DFT results

We ran DFT-LDA on Co [Fm-3m, No. 225] and found that its total magnetic moment per atom is 1.54 μB/atom. In the lab, it shows a saturation moment per atom of 1.7 μB (fcc, bulk phase value).

We ran r2SCAN meta-GGA on NaVS2 [R3m] (-2% uniaxial strain along [11-20]) (remark: not the ground state) and found that its total magnetic moment per atom is 0.50 μB/atom.

When Mg2GdAg [I4/mmm, No. 139] is calculated with PBEsol+U+SOC, the total magnetic moment per atom is 0.00 μB/atom.

When GdCoPbSi2 [Ama2] is calculated with r2SCAN meta-GGA, the total magnetic moment per atom is 1.40 μB/atom.